Simulation summary

Br⁻ production by DEA to gas-phase GeHBr3 with GeHBr2 as the neutral fragment / r2SCAN-D4//ωB97X-D3(BJ) (remark: not checked against measurements) / thermochemical onset at 0 K: -0.10 eV
dissociative electron attachment to gas-phase PtBr(CO)2 producing PtBr(CO)⁻ and CO / r2SCAN-D4//ωB97X-D3(BJ) (remark: not checked against measurements) / thermochemical onset at 0 K: -2.22 eV
dissociative attachment of a free electron to InHCl2 (gas phase, products InHCl⁻ and Cl) / B2GP-PLYP-D3(BJ)//ωB97X-D3(BJ) (remark: not checked against measurements) / thermochemical onset at 0 K: 1.69 eV
the gas-phase dissociative electron attachment e⁻ + AlH2(SiMe3) → AlH(SiMe3)⁻ + H / PBE0-D3(BJ)//ωB97X-D3(BJ) (remark: not checked against measurements) / thermochemical onset at 0 K: 2.15 eV
the gas-phase ion-pair formation e⁻ + WCp2H → WCpH⁺ + Cp⁻ + e⁻ / PBE0-D3(BJ)//ωB97X-D3(BJ) (remark: not checked against measurements) / thermochemical onset at 0 K: 9.89 eV
dissociative attachment (e + P(SiH3) → SiH3⁻ + P, gas phase) / r2SCAN-D4//ωB97X-D3(BJ) (remark: not checked against measurements) / thermochemical onset at 0 K: 1.35 eV
the gas-phase dissociative ionization e⁻ + HfCl2(OiPr) → HfCl(OiPr)⁺ + Cl + 2 e⁻ / r2SCAN-D4//ωB97X-D3(BJ) (remark: not checked against measurements) / thermochemical onset at 0 K: 11.88 eV
Cl⁻ production by DEA to gas-phase GeCl2(NH3) with GeCl(NH3) as the neutral fragment / r2SCAN-D4//ωB97X-D3(BJ) (remark: not checked against measurements) / thermochemical onset at 0 K: 0.60 eV
gas-phase ion-pair formation e⁻ + Cu(OH)(dmap) → Cu(OH)⁻ + dmap⁺ (rearranged) + e⁻, dmap: 1-dimethylamino-2-propoxo / ωB97M-V//ωB97X-D3(BJ) (remark: not checked against measurements) / thermochemical onset at 0 K: 7.14 eV
gas-phase dissociative electron attachment e⁻ + ScH(NHMe)2 → Sc(NHMe)2⁻ + H / r2SCAN-D4//ωB97X-D3(BJ) (remark: not checked against measurements) / thermochemical onset at 0 K: 2.59 eV
gas-phase ion-pair formation e⁻ + MoCl3(NEt2) → MoCl3⁻ + NEt2⁺ (rearranged) + e⁻ / PBE0-D3(BJ)//ωB97X-D3(BJ) (remark: not checked against measurements) / thermochemical onset at 0 K: 5.63 eV
ionizing collision of an electron with a free CuCl(CO) molecule producing Cu(CO) + Cl⁺ + 2e / CCSD(T)//ωB97X-D3(BJ) (remark: not checked against measurements) / thermochemical onset at 0 K: 18.11 eV
gas-phase dissociative electron attachment e⁻ + Ir(EtCp)(CO)2 → Ir(CO)2 + EtCp⁻ / PBE0-D3(BJ)//ωB97X-D3(BJ) (remark: not checked against measurements) / thermochemical onset at 0 K: 2.54 eV
dissociative electron attachment to gas-phase SiF3(OSiH3) producing SiF3⁻ and SiH3O / CCSD(T)//ωB97X-D3(BJ) (remark: not checked against measurements) / thermochemical onset at 0 K: 3.92 eV
ionizing collision of an electron with a free OsO3 molecule producing OsO2 + O⁺ + 2e / B2GP-PLYP-D3(BJ)//ωB97X-D3(BJ) (remark: not checked against measurements) / thermochemical onset at 0 K: 20.05 eV
the gas-phase dissociative electron attachment e⁻ + CF3SO3H → CF2SO2OH⁻ + F, parent molecule: trifluoromethanesulfonic acid / B2GP-PLYP-D3(BJ)//ωB97X-D3(BJ) (remark: not checked against measurements) / thermochemical onset at 0 K: 2.64 eV
dissociative attachment of a free electron to SiH3(NH2) (gas phase, products SiH2(NH2)⁻ and H) / PBE0-D3(BJ)//ωB97X-D3(BJ) (remark: not checked against measurements) / thermochemical onset at 0 K: 2.77 eV
gas-phase ion-pair formation e⁻ + GaCl(OEt) → Ga(OEt)⁺ + Cl⁻ + e⁻ / CCSD(T)//ωB97X-D3(BJ) (remark: not checked against measurements) / thermochemical onset at 0 K: 7.60 eV
gas-phase dissociative ionization e⁻ + iPrOH → OiPr⁺ (rearranged) + H + 2 e⁻, parent molecule: isopropanol / CCSD(T)//ωB97X-D3(BJ) / thermochemical onset at 0 K: 10.16 eV
gas-phase dissociative ionization e⁻ + ZnMe(NiPr2) → Zn(NiPr2) + CH3⁺ + 2 e⁻ / PBE0-D3(BJ)//ωB97X-D3(BJ) (remark: not checked against measurements) / thermochemical onset at 0 K: 13.18 eV
gas-phase dissociative ionization e⁻ + SnMe3F → SnMe3⁺ + F + 2 e⁻ / ωB97M-V//ωB97X-D3(BJ) (remark: not checked against measurements) / thermochemical onset at 0 K: 11.64 eV
electron-impact production of F⁺ from gaseous IF with neutral I and 2 free electrons in the final state / B2GP-PLYP-D3(BJ)//ωB97X-D3(BJ) (remark: not checked against measurements) / thermochemical onset at 0 K: 19.96 eV
polar dissociation of an isolated CHF2Br molecule to CF2Br⁺ and H⁻ by electron impact / ωB97M-V//ωB97X-D3(BJ) (remark: not checked against measurements) / thermochemical onset at 0 K: 11.77 eV
gas-phase dipolar dissociation e⁻ + GeCl → Ge⁺ + Cl⁻ + e⁻ / B2GP-PLYP-D3(BJ)//ωB97X-D3(BJ) (remark: not checked against measurements) / thermochemical onset at 0 K: 8.24 eV